Calculated properties

compound  symmetry  system  theory  remark  ¹⁷O CQ [MHz]  atomic spin population (Voronoi partitioning) [electrons]
HfO2  Pca21  Sc on Hf's site next to a vacancy of O, charge +2, spin 1/2, on the O site with 3 Hf at a mean 2.10 Å, about C1 symmetry, nucleus: O with 4 Hf at 2.14 to 2.21 Å, 2.69 Å from the atom with the most spin  r2SCAN on HSE06 geometries  the electron may be partly the host's own  -1.81  0.020